DFT results

[DFT-r2SCAN] H diffusion along the (10-12)[1-210] symmetric tilt grain boundary in hcp Ru (remark: this method missed its lab check): segregation energy relative to the most stable site in bulk Ru (negative = favourable) = -0.09 eV